Magnesium diffusion via vacancies in Al3Ni2 (space group P-3m1) (from substitutional Mg on the Ni sublattice plus an Ni vacancy, the most stable pair having Mg on an Al site) was studied in DFT-r2SCAN (remark: not checked against measurements; the host rearranges differently round the pair and the lone vacancy), where its solute-vacancy binding energy (positive if they attract) equals 0.49 eV. Sodium diffusion via vacancies in Al2Pt (space group Fm-3m) (substitutional on the Al site, paired with V_Al) was studied in RPBE on r2SCAN geometries (remark: not checked against measurements), where its solute-vacancy binding energy (positive if they attract) equals 0.36 eV. Palladium diffusion via vacancies in MoSi2 (space group I4/mmm) (substitutional on the Mo site, paired with V_Mo) was studied in optB86b-vdW on r2SCAN geometries (remark: not checked against measurements; may not be converged with the cell's size), where its solute-vacancy binding energy (positive if they attract) equals 0.25 eV. Within DFT-r2SCAN, Zr migration by the vacancy mechanism in MoC (space group P-6m2) (on Mo's site, paired with a vacancy of Mo) (remark: not checked against measurements) is found to have a solute-vacancy binding energy (positive if they attract) of 0.53 eV. Ni migration by the vacancy mechanism in NbSi2 (space group P6222) (on Nb's site, paired with a vacancy of Nb) was studied in DFT-r2SCAN (remark: not checked against measurements), where its solute-vacancy binding energy (positive if they attract) equals 0.21 eV. Silver diffusion via vacancies in NTa (space group P-62m) (substitutional on the Ta site, paired with V_Ta) was studied in optB86b-vdW on r2SCAN geometries (remark: not checked against measurements; may not be converged with the cell's size), where its solute-vacancy binding energy (positive if they attract) equals 0.20 eV. Within PBEsol on r2SCAN geometries, La migration by the vacancy mechanism in RuTi (space group Pm-3m) (starting from La on Ru's site and a vacancy of Ru, whose lowest pair has La moved to Ti's site) (remark: not checked against measurements; a structure wasn't relaxed in its final electronic state; may not be converged with the cell's size; the host rearranges differently round the pair and the lone vacancy) is found to have a solute-vacancy binding energy (positive if they attract) of 1.26 eV. Within optB86b-vdW on r2SCAN geometries, zirconium diffusion via vacancies in Al2Au (space group Fm-3m) (substitutional on the Al site, paired with V_Al) (remark: not checked against measurements) is found to have a solute-vacancy binding energy (positive if they attract) of 0.20 eV.